Simulation summary

Calculations on the PtAuAg2(010) surface in C2/m, no. 12 (slab thickness = 8.5 Å) with vdW-DF3-opt2 yield a work function of 4.97 eV.
With r2SCAN, we obtain for the FeCoNi3(110) surface in I4mm, no. 107 (slab thickness = 5.2 Å) a surface energy of 2.51 J/m².
Calculations on S substituting for Se (site 1 of 4) in MgCd3Se2Te2 in P3m1 (1 in 12) with r2SCAN yield a lattice constant a of 4.459 Å, a lattice constant c of 29.12 Å, a mean distance from the doped site to its 4 nearest neighbours of 2.593 Å and a change in volume per atom of -0.511 %.
With LDA, we obtain for a neutral vacancy on the P sublattice in La8SbP3Te4 in R-3m, no. 166 (32-atom supercell, referenced to the pure elements) (remark: doubtful: it includes the strain energy of another functional's geometry) a defect formation energy of 4.18 eV.
With r2SCAN, we obtain for Sb substituting for Sn in Ta5VSn2 in P-4m2 (1 in 8) a substitution energy of -0.41 eV.
Calculations on Sc6As4TeS in C2/m, no. 12 with HSE12s yield a calculated band gap of 0.00 eV.
Calculations on a neutral vacancy on the S sublattice (site 1 of 7) in Mo3ReS7Te in Pm, no. 6 (24 atoms per supercell) with r²SCAN+D3(BJ) yield a density of states within about 0.4 eV of the Fermi level of 0.143 states/eV per atom, a net spin moment of the cell of 0.002 μB and a largest spin moment on one atom of 0.103 μB.
With r2SCAN, we obtain for Cd2ZrO4 in P4322 a volume of 14.4 Å³ per atom.